Simulation summary

| formula | symmetry | case | method | average outward movement of the atoms coordinating the defect site [Å] | largest host-atom relaxation distance [Å] |
|---|---|---|---|---|---|
| Ga2AlTe3 | C2/m | neutral V(Te) (next to 3 Ga), simulation box of 36 atoms | r²SCAN+D3(BJ) | -0.209 | 0.708 |
| Pt4NiAu | P4/mmm | neutral V(Pt) (next to 4 Au and 8 Pt), simulation box of 24 atoms | r2SCAN meta-GGA | -0.037 | 0.064 |
| B4P2AsSb | Pmm2 | neutral V(B) (next to 2 As and 2 P), simulation box of 32 atoms | r2SCAN meta-GGA | 0.054 | 0.150 |
| V2IrCoSi2 | Pm | neutral Vac(V) (site 4 of 8), simulation box of 48 atoms | r2SCAN meta-GGA | 0.002 | 0.102 |
| Pd5AuAl6 | P2/m | neutral Pd vacancy (site 2 of 3), 24-atom cell | r2SCAN meta-GGA | -0.083 | 0.117 |
| Ta3Nb4Fe | P4/mmm | neutral Fe vacancy, 32-atom cell | r2SCAN meta-GGA | -0.043 | 0.043 |
| Mn5Al | Cmmm | neutral V(Mn) (site 1 of 3), simulation box of 36 atoms | DFT (PBEsol) | -0.014 | 0.044 |
| Zr3Ti3GaSb2 | P-62m | neutral Ti(Sb), simulation box of 27 atoms | r2SCAN meta-GGA | -0.045 | 0.096 |
| defect chalcopyrite HgAl2S4 | - | neutral V(S), simulation box of 35 atoms | r2SCAN meta-GGA | -0.396 | 1.451 |
| In6GaAs2Sb5 | Cm | neutral Sb(As) (next to 1 Ga and 3 In), simulation box of 42 atoms | r2SCAN meta-GGA | 0.138 | 0.145 |
| Zr2TiNb3N6 | P3m1 | neutral V(N) (site 5 of 6), simulation box of 48 atoms | r2SCAN meta-GGA | 0.013 | 0.118 |
| Ca2Pt4CuSi3 | P-4m2 | neutral Cu(Pt) (site 3 of 3), simulation box of 30 atoms | r2SCAN meta-GGA | -0.119 | 0.277 |